Q: What does PET-MAD-S 1.6+D3(BJ) (machine-learned potential) give for ordered Ga0.5Al0.5Sb0.625As0.375 (P3m1) (-0.75% (11-20) biaxial strain)?
A: The energy difference ΔE with respect to the unstrained lattice is 1.143 meV atom⁻¹ and the mean in-plane normal stress in the tension-positive convention is -0.932 GPa.

Q: What does EAM (force field) give for α-Ta (shear strain of +3.38% between the [001] and [110] directions)?
A: The energy difference ΔE with respect to the unstrained lattice is 5.657 meV atom⁻¹ and the shear stress component is 3.010 GPa.

Task: estimate the LAK result for CaH2 (Fm-3m) (+1% biaxial strain in the (001) plane).
Answer: energy difference ΔE with respect to the unstrained lattice 1.230 meV atom⁻¹ and mean in-plane normal stress in the tension-positive convention 1.206 GPa

Q: What does r²SCAN+D3(BJ) give for Bi2OS2 (P4/nmm) ((001)-plane biaxial strain: -2.25%, cell clamped out of plane)?
A: The energy difference ΔE with respect to the unstrained lattice is 17.21 meV atom⁻¹ and the mean in-plane normal stress in the tension-positive convention is -5.738 GPa.

Q: What does PBEsol give for Cu2CdSiS4 (Pmn21) (-0.75% biaxial strain in the (010) plane)?
A: The energy difference ΔE with respect to the unstrained lattice is 1.004 meV atom⁻¹ and the mean in-plane normal stress in the tension-positive convention is -1.043 GPa.

Q: What does MACE-MPA-0 (machine-learned potential) give for Fe4TiSi3 (P4/mmm) (+2% biaxial strain in the (001) plane, other dimensions held)?
A: The energy difference ΔE with respect to the unstrained lattice is 15.20 meV atom⁻¹ and the mean in-plane normal stress in the tension-positive convention is 10.46 GPa.

Task: estimate the BEEF-vdW result for UPt2Sn (P63/mmc) (+1.6% (0001) biaxial strain) (remark: doubtful).
Answer: energy difference ΔE with respect to the unstrained lattice 3.514 meV atom⁻¹ and mean in-plane normal stress in the tension-positive convention 1.691 GPa

Task: estimate the PET-OMat-S (machine-learned potential) result for Sr2VGeO6 (Fm-3m) (shear strain of +0.75% between the [001] and [110] directions).
Answer: energy difference ΔE with respect to the unstrained lattice -2.882 meV atom⁻¹ and shear stress component 0.649 GPa

Task: estimate the r2SCAN result for In2Ga2P3Sb (Cm) (+3% biaxial strain in the (010) plane).
Answer: energy difference ΔE with respect to the unstrained lattice 17.94 meV atom⁻¹ and mean in-plane normal stress in the tension-positive convention 3.724 GPa

Task: estimate the rev-vdW-DF2 result for ordered HfPtS1.5Se2.5 (P3m1) (+2% [1-100] uniaxial strain, lateral dimensions fixed).
Answer: energy difference ΔE with respect to the unstrained lattice 3.640 meV atom⁻¹ and applied uniaxial stress (σ > 0 for tension) 2.680 GPa

Q: What does PET-OMAD-S (machine-learned potential) give for In2Ga5P6Sb (R3m) (+2.25% biaxial strain in the (0001) plane, other dimensions held)?
A: The energy difference ΔE with respect to the unstrained lattice is 11.03 meV atom⁻¹ and the mean in-plane normal stress in the tension-positive convention is 3.313 GPa.

Q: What does PET-MAD-S 1.6 (machine-learned potential) give for B3 MgTe (-4.5% [111] uniaxial strain, lateral dimensions fixed)?
A: The energy difference ΔE with respect to the unstrained lattice is 13.12 meV atom⁻¹ and the applied uniaxial stress (σ > 0 for tension) is -2.799 GPa.